Simulation summary

Q: What does GGA-PBEsol give for Bi_Ge-P_Ge in diamond-cubic germanium (experimental lattice constants, q = 0, C_3v point group)?
A: The mean distance from P to 3 Ge neighbours (for the defect's P, 64-site cell, one k-point) is 2.372 Å.